formula	symmetry	theory	result
tetragonal MgPbP₂	#122	PET-OMat-S+D3(BJ) (machine-learned potential)	shear modulus (Hill average) 19.42 GPa; Young's modulus (Hill average) 51.83 GPa; elastic constant C11 65.53 GPa; elastic constant C12 45.10 GPa; elastic constant C13 44.52 GPa; elastic constant C33 69.24 GPa
hexagonal Ta₃NbZn₁₂	#187	SevenNet-l3i5 (machine-learned potential)	shear modulus (Hill average) 10.99 GPa; Young's modulus (Hill average) 31.60 GPa; elastic constant C11 98.65 GPa; elastic constant C12 93.15 GPa; elastic constant C13 58.70 GPa; elastic constant C33 137.5 GPa
trigonal RaCd₂Sb₂	#164	PET-MAD-S 1.6 (machine-learned potential)	shear modulus (Hill average) 16.92 GPa; Young's modulus (Hill average) 44.49 GPa; elastic constant C11 70.50 GPa; elastic constant C12 21.22 GPa; elastic constant C13 23.89 GPa; elastic constant C33 82.36 GPa
chalcopyrite ZnGeSb₂	#122	r2SCAN meta-GGA	shear modulus (Hill average) 32.02 GPa; Young's modulus (Hill average) 79.92 GPa; elastic constant C11 82.46 GPa; elastic constant C12 38.06 GPa; elastic constant C13 38.04 GPa; elastic constant C33 82.60 GPa
monoclinic NaAgZn₂In₂S₆	#6	PET-MAD-S 1.6 (machine-learned potential)	shear modulus (Hill average) 16.18 GPa; Young's modulus (Hill average) 44.16 GPa; highest zone-centre vibration of the computed cell 364.9 cm⁻¹; Poisson's ratio (Hill average) 0.364; longitudinal speed of sound in a polycrystal 4.331 km/s; transverse speed of sound in a polycrystal 2.001 km/s
rhombohedral MgCd₃STe₃	#160	PET-OMat-S (machine-learned potential)	shear modulus (Hill average) 13.49 GPa; Young's modulus (Hill average) 36.11 GPa; elastic constant C11 58.33 GPa; elastic constant C12 27.84 GPa; elastic constant C13 24.14 GPa; elastic constant C33 66.31 GPa
monoclinic Ag₄CuNi₄	#12	EAM (force field)	shear modulus (Hill average) 30.15 GPa; Young's modulus (Hill average) 82.88 GPa; highest zone-centre vibration of the computed cell 268.3 cm⁻¹; energy of mixing from Ag4Cu5 and Ag4Ni5 in the C2/m structure 13.11 meV/atom; Poisson's ratio (Hill average) 0.374; longitudinal speed of sound in a polycrystal 3.990 km/s
tetragonal V₃Mo₂Ru	#123	MACE-MPA-0 (machine-learned potential)	shear modulus (Hill average) 90.89 GPa; Young's modulus (Hill average) 245.7 GPa; elastic constant C11 450.1 GPa; elastic constant C12 194.5 GPa; elastic constant C13 180.8 GPa; elastic constant C33 469.6 GPa